compound	symmetry	functional	result
orthorhombic calcium chromium nitride (Ca₃CrN₃)	Cmcm	DFT (r2SCAN)	√⟨u_a²⟩ of Ca at 298 K 0.081 Å; root mean square displacement (RMSD) of Ca along the crystallographic b axis at 298 K 0.082 Å; u_rms of Ca along c at 298 K 0.077 Å; √⟨u_a²⟩ of Cr at 298 K 0.067 Å; root mean square displacement (RMSD) of Cr along the crystallographic b axis at 298 K 0.062 Å; u_rms of Cr along c at 298 K 0.066 Å
monoclinic ZnSnGe₂O₆	C2/c	DFT (r2SCAN)	√⟨u_a²⟩ of Ge at 298 K 0.089 Å; root mean square displacement (RMSD) of Ge along the crystallographic b axis at 298 K 0.099 Å; u_rms of Ge along c at 298 K 0.078 Å; √⟨u_a²⟩ of O at 298 K 0.145 Å; root mean square displacement (RMSD) of O along the crystallographic b axis at 298 K 0.141 Å; u_rms of O along c at 298 K 0.101 Å
Ba3LaBiS6	R-3c	r2SCAN+rVV10	u_rms of Ba along c at 298 K 0.107 Å; root-mean-square displacement of barium perpendicular to the c axis at 298 K 0.102 Å; u_rms of La along c at 298 K 0.084 Å; root-mean-square displacement of lanthanum perpendicular to the c axis at 298 K 0.098 Å; u_rms of Bi along c at 298 K 0.085 Å; root-mean-square displacement of bismuth perpendicular to the c axis at 298 K 0.093 Å
Zn2FeSbO6	R3	r2SCAN+U	u_rms of Zn along c at 298 K 0.097 Å; root-mean-square displacement of zinc perpendicular to the c axis at 298 K 0.073 Å; u_rms of Fe along c at 298 K 0.068 Å; root-mean-square displacement of iron perpendicular to the c axis at 298 K 0.063 Å; u_rms of Sb along c at 298 K 0.057 Å; root-mean-square displacement of antimony perpendicular to the c axis at 298 K 0.053 Å
CuZnRhO4	Imma	DFT (r2SCAN)	√⟨u_a²⟩ of Rh at 298 K 0.056 Å; root mean square displacement (RMSD) of Rh along the crystallographic b axis at 298 K 0.053 Å; u_rms of Rh along c at 298 K 0.058 Å; √⟨u_a²⟩ of O at 298 K 0.073 Å; root mean square displacement (RMSD) of O along the crystallographic b axis at 298 K 0.071 Å; u_rms of O along c at 298 K 0.075 Å
BaCaFeF7	P2/c	r2SCAN+U	√⟨u_a²⟩ of Fe at 298 K 0.088 Å; root mean square displacement (RMSD) of Fe along the crystallographic b axis at 298 K 0.090 Å; u_rms of Fe along c at 298 K 0.081 Å; √⟨u_a²⟩ of F at 298 K 0.126 Å; root mean square displacement (RMSD) of F along the crystallographic b axis at 298 K 0.130 Å; u_rms of F along c at 298 K 0.124 Å
BaLaBiNiO6	P1	r2SCAN+U	√⟨u_a²⟩ of Bi at 298 K 0.062 Å; root mean square displacement (RMSD) of Bi along the crystallographic b axis at 298 K 0.061 Å; u_rms of Bi along c at 298 K 0.060 Å; √⟨u_a²⟩ of Ni at 298 K 0.072 Å; root mean square displacement (RMSD) of Ni along the crystallographic b axis at 298 K 0.072 Å; u_rms of Ni along c at 298 K 0.069 Å
orthorhombic potassium sodium indium arsenide (K₂NaInAs₂)	Ibam	r2SCAN+rVV10	√⟨u_a²⟩ of In at 298 K 0.109 Å; root mean square displacement (RMSD) of In along the crystallographic b axis at 298 K 0.118 Å; u_rms of In along c at 298 K 0.103 Å; √⟨u_a²⟩ of As at 298 K 0.115 Å; root mean square displacement (RMSD) of As along the crystallographic b axis at 298 K 0.121 Å; u_rms of As along c at 298 K 0.112 Å
orthorhombic yttrium copper silicide (Y₃Cu₄Si₄)	Immm	DFT (r2SCAN)	√⟨u_a²⟩ of Y at 298 K 0.066 Å; root mean square displacement (RMSD) of Y along the crystallographic b axis at 298 K 0.076 Å; u_rms of Y along c at 298 K 0.065 Å; √⟨u_a²⟩ of Cu at 298 K 0.092 Å; root mean square displacement (RMSD) of Cu along the crystallographic b axis at 298 K 0.082 Å; u_rms of Cu along c at 298 K 0.101 Å
Ca2AlCrO5	Ima2	r2SCAN+U	√⟨u_a²⟩ of Cr at 298 K 0.066 Å; root mean square displacement (RMSD) of Cr along the crystallographic b axis at 298 K 0.051 Å; u_rms of Cr along c at 298 K 0.052 Å; √⟨u_a²⟩ of O at 298 K 0.078 Å; root mean square displacement (RMSD) of O along the crystallographic b axis at 298 K 0.075 Å; u_rms of O along c at 298 K 0.087 Å
monoclinic BaMgB₂O₅	P2₁/c	DFT (r2SCAN)	√⟨u_a²⟩ of Ba at 298 K 0.097 Å; root mean square displacement (RMSD) of Ba along the crystallographic b axis at 298 K 0.086 Å; u_rms of Ba along c at 298 K 0.087 Å; √⟨u_a²⟩ of Mg at 298 K 0.103 Å; root mean square displacement (RMSD) of Mg along the crystallographic b axis at 298 K 0.083 Å; u_rms of Mg along c at 298 K 0.076 Å
monoclinic LaMnOTe₂	C2/m	DFT (r2SCAN)	√⟨u_a²⟩ of O at 298 K 0.106 Å; root mean square displacement (RMSD) of O along the crystallographic b axis at 298 K 0.090 Å; u_rms of O along c at 298 K 0.107 Å; √⟨u_a²⟩ of Te at 298 K 0.097 Å; root mean square displacement (RMSD) of Te along the crystallographic b axis at 298 K 0.100 Å; u_rms of Te along c at 298 K 0.110 Å
rhombohedral In₆AsO₁₂	R3̄	DFT (r2SCAN)	u_rms of In along c at 298 K 0.075 Å; root-mean-square displacement of indium perpendicular to the c axis at 298 K 0.081 Å; u_rms of As along c at 298 K 0.065 Å; root-mean-square displacement of arsenic perpendicular to the c axis at 298 K 0.065 Å; u_rms of O along c at 298 K 0.082 Å; root-mean-square displacement of oxygen perpendicular to the c axis at 298 K 0.090 Å
trigonal strontium tantalum oxide (Sr₅Ta₄O₁₅)	P3̄c1	DFT (r2SCAN)	u_rms of Sr along c at 298 K 0.088 Å; root-mean-square displacement of strontium perpendicular to the c axis at 298 K 0.083 Å; u_rms of Ta along c at 298 K 0.055 Å; root-mean-square displacement of tantalum perpendicular to the c axis at 298 K 0.056 Å; u_rms of O along c at 298 K 0.093 Å; root-mean-square displacement of oxygen perpendicular to the c axis at 298 K 0.089 Å
Sr2LaCu2GaO7	Ima2	DFT (r2SCAN)	√⟨u_a²⟩ of O at 298 K 0.093 Å; root mean square displacement (RMSD) of O along the crystallographic b axis at 298 K 0.090 Å; u_rms of O along c at 298 K 0.090 Å
orthorhombic KNaNbOF₅	Pna2₁	DFT (r2SCAN)	√⟨u_a²⟩ of F at 298 K 0.153 Å; root mean square displacement (RMSD) of F along the crystallographic b axis at 298 K 0.150 Å; u_rms of F along c at 298 K 0.142 Å
tetragonal Sr₃Cu₂Fe₂O₅Se₂	I4/mmm	DFT (r2SCAN)	u_rms of O along c at 298 K 0.108 Å; root-mean-square displacement of oxygen perpendicular to the c axis at 298 K 0.093 Å; u_rms of Se along c at 298 K 0.098 Å; root-mean-square displacement of selenium perpendicular to the c axis at 298 K 0.088 Å
MgNiP2O7	P-1	r2SCAN+U	√⟨u_a²⟩ of Mg at 298 K 0.076 Å; root mean square displacement (RMSD) of Mg along the crystallographic b axis at 298 K 0.070 Å; u_rms of Mg along c at 298 K 0.080 Å; √⟨u_a²⟩ of Ni at 298 K 0.074 Å; root mean square displacement (RMSD) of Ni along the crystallographic b axis at 298 K 0.069 Å; u_rms of Ni along c at 298 K 0.084 Å
tetragonal tantalum borate	I4₁/amd	DFT (r2SCAN)	u_rms of Ta along c at 298 K 0.040 Å; root-mean-square displacement of tantalum perpendicular to the c axis at 298 K 0.043 Å; u_rms of B along c at 298 K 0.051 Å; root-mean-square displacement of boron perpendicular to the c axis at 298 K 0.058 Å; u_rms of O along c at 298 K 0.053 Å; root-mean-square displacement of oxygen perpendicular to the c axis at 298 K 0.064 Å
monoclinic holmium oxide	C2/m	DFT (r2SCAN)	√⟨u_a²⟩ of Ho at 298 K 0.072 Å; root mean square displacement (RMSD) of Ho along the crystallographic b axis at 298 K 0.061 Å; u_rms of Ho along c at 298 K 0.068 Å; √⟨u_a²⟩ of O at 298 K 0.088 Å; root mean square displacement (RMSD) of O along the crystallographic b axis at 298 K 0.076 Å; u_rms of O along c at 298 K 0.080 Å
hexagonal titanium iron arsenide (TiFeAs)	P6̄2m	DFT (r2SCAN)	u_rms of Ti along c at 298 K 0.070 Å; root-mean-square displacement of titanium perpendicular to the c axis at 298 K 0.069 Å; u_rms of Fe along c at 298 K 0.092 Å; root-mean-square displacement of iron perpendicular to the c axis at 298 K 0.065 Å; u_rms of As along c at 298 K 0.062 Å; root-mean-square displacement of arsenic perpendicular to the c axis at 298 K 0.067 Å
rhombohedral LaZnPO	R3̄m	DFT (r2SCAN)	u_rms of O along c at 298 K 0.083 Å; root-mean-square displacement of oxygen perpendicular to the c axis at 298 K 0.086 Å
trigonal potassium manganese molybdenum oxide (K₄MnMo₄O₁₅)	P3̄	r2SCAN+U	u_rms of K along c at 298 K 0.166 Å; root-mean-square displacement of potassium perpendicular to the c axis at 298 K 0.135 Å; u_rms of Mn along c at 298 K 0.102 Å; root-mean-square displacement of manganese perpendicular to the c axis at 298 K 0.098 Å; u_rms of Mo along c at 298 K 0.098 Å; root-mean-square displacement of molybdenum perpendicular to the c axis at 298 K 0.094 Å
orthorhombic Sr₂Si₅N₈	Pmn2₁	DFT (r2SCAN)	√⟨u_a²⟩ of Sr at 298 K 0.091 Å; root mean square displacement (RMSD) of Sr along the crystallographic b axis at 298 K 0.081 Å; u_rms of Sr along c at 298 K 0.088 Å; √⟨u_a²⟩ of Si at 298 K 0.054 Å; root mean square displacement (RMSD) of Si along the crystallographic b axis at 298 K 0.057 Å; u_rms of Si along c at 298 K 0.054 Å